Simulation summary

Ga₅In₂P₃Sb₄ (space group Cm, #8), point defect O_P (next to 4 In), on 1 of 9 sublattice sites by r2SCAN (remark: doubtful) -> net spin magnetisation per cell 0.106 Bohr magnetons, largest atomic spin magnetic moment 0.009 Bohr magnetons
NaHgPO4 (space group Cmcm), As substituting for O (site 2 of 2), 1 in 16 by PBEsol -> net spin magnetisation per cell 1 Bohr magnetons, largest atomic spin magnetic moment 0.382 Bohr magnetons
Cu3N (space group Pm-3m), W substituting for Cu, 1 in 24 by r2SCAN+rVV10 (remark: doubtful: the moment doesn't fit the electron count, so bands are partly filled on this k-mesh) -> net spin magnetisation per cell 1.444 Bohr magnetons, largest atomic spin magnetic moment 0.542 Bohr magnetons
SrB₂PtO₆ (space group R3̄, #148), point defect Co_B, on 1 of 8 sublattice sites by r2SCAN (remark: doubtful: two programs disagree under PBEsol) -> net spin magnetisation per cell 4 Bohr magnetons, largest atomic spin magnetic moment 2.826 Bohr magnetons
tetragonal scheelite BVO, point defect Ag_V, on 1 of 4 sublattice sites by TPSSh (remark: doubtful) -> net spin magnetisation per cell 0.500 Bohr magnetons, largest atomic spin magnetic moment 0.087 Bohr magnetons
LuAG (LuAG), point defect Ti_Lu, on 1 of 12 sublattice sites by EV93 -> net spin magnetisation per cell 0.994 Bohr magnetons, largest atomic spin magnetic moment 0.903 Bohr magnetons
strontium orthostannate (space group P4₂/ncm, #138), point defect Zn_Sn, on 1 of 4 sublattice sites by EV93 (remark: doubtful: the moment doesn't fit the electron count, so bands are partly filled on this k-mesh) -> net spin magnetisation per cell 1.784 Bohr magnetons, largest atomic spin magnetic moment 0.301 Bohr magnetons
chalcopyrite cadmium germanium phosphide, point defect Si_P, on 1 of 16 sublattice sites by r2SCAN -> net spin magnetisation per cell 1 Bohr magnetons, largest atomic spin magnetic moment 0.243 Bohr magnetons
Co4B6O13 (space group I-43m), F substituting for O (4-fold site), 1 in 26 by r2SCAN+rVV10 (remark: not the ground state) -> net spin magnetisation per cell 23 Bohr magnetons, largest atomic spin magnetic moment 2.523 Bohr magnetons
VCa₂O₃ (space group C2/m, #12), point defect Zr_V, on 1 of 8 sublattice sites by LDA (remark: doubtful: the moment doesn't fit the electron count, so bands are partly filled on this k-mesh) -> net spin magnetisation per cell 1.344 Bohr magnetons, largest atomic spin magnetic moment 2.700 Bohr magnetons
GeAs2Te4 (space group R-3m), Fe substituting for Ge, 14.3% Fe by rVV10 -> net spin magnetisation per cell 4 Bohr magnetons, largest atomic spin magnetic moment 3.093 Bohr magnetons
3R-cuprous aluminate, point defect Fe_Cu, dopant: Fe, 25% by TASK -> net spin magnetisation per cell 3 Bohr magnetons, largest atomic spin magnetic moment 3.117 Bohr magnetons
PtHfS₂Se₂ (space group P3̄m1, #164), point defect Br_Se, on 1 of 8 sublattice sites by rev-vdW-DF2 (remark: doubtful) -> net spin magnetisation per cell 0.376 Bohr magnetons, largest atomic spin magnetic moment 0.028 Bohr magnetons
Al₃Ga₃P₄As₂ (space group P4̄m2, #115), point defect Hg_Ga (next to 4 As), on 1 of 12 sublattice sites by PBEsol (remark: doubtful) -> net spin magnetisation per cell 0.322 Bohr magnetons, largest atomic spin magnetic moment 0.037 Bohr magnetons
scheelite-type zirconium silicate, point defect Br_O, on 1 of 16 sublattice sites by r2SCAN -> net spin magnetisation per cell 1 Bohr magnetons, largest atomic spin magnetic moment 0.395 Bohr magnetons
Cd₆S₂Se₃Te (space group Cm, #8), point defect As_Se (site 2 of 3), on 1 of 9 sublattice sites by PBEsol (remark: doubtful) -> net spin magnetisation per cell 0.207 Bohr magnetons, largest atomic spin magnetic moment 0.022 Bohr magnetons
Sr₃Li₄Si₂N₆ (space group C2/m, #12), point defect C_N (7-fold site), on 1 of 18 sublattice sites by LDA -> net spin magnetisation per cell 1 Bohr magnetons, largest atomic spin magnetic moment 0.289 Bohr magnetons
pyrochlore lutetium titanate, point defect W_Ti, on 1 of 8 sublattice sites by r2SCAN+rVV10 (remark: doubtful: the moment doesn't fit the electron count, so bands are partly filled on this k-mesh) -> net spin magnetisation per cell 1.889 Bohr magnetons, largest atomic spin magnetic moment 0.832 Bohr magnetons
InNbO4 (space group P2/c), Fe substituting for In, 1 in 4 by r2SCAN -> net spin magnetisation per cell 5 Bohr magnetons, largest atomic spin magnetic moment 4.038 Bohr magnetons
HfZrO4 (space group I41md), Ta substituting for Hf, 1 in 4 by PBEsol -> net spin magnetisation per cell 0.953 Bohr magnetons, largest atomic spin magnetic moment 0.372 Bohr magnetons
Al₂AgNi (space group P4/mmm, #123), point defect Fe_Ni, on 1 of 8 sublattice sites by HSE06 (remark: doubtful) -> net spin magnetisation per cell 2.18 Bohr magnetons
InGa2TeSe2 (space group P3m1), neutral Ga vacancy (next to 1 In and 3 Se), 48-atom cell by r2SCAN+D4 (remark: doubtful) -> net spin magnetisation per cell 0.931 Bohr magnetons
CsKSiH6 (space group F-43m), neutral H interstitial, 72-atom cell by PBEsol (remark: doubtful: the moment doesn't fit the electron count, so bands are partly filled on this k-mesh) -> net spin magnetisation per cell 0.750 Bohr magnetons, largest atomic spin magnetic moment 0.032 Bohr magnetons
In2GaAl2N5 (space group I-4m2), neutral Al vacancy, 50-atom cell by r2SCAN+D4 -> net spin magnetisation per cell 3 Bohr magnetons, largest atomic spin magnetic moment 0.606 Bohr magnetons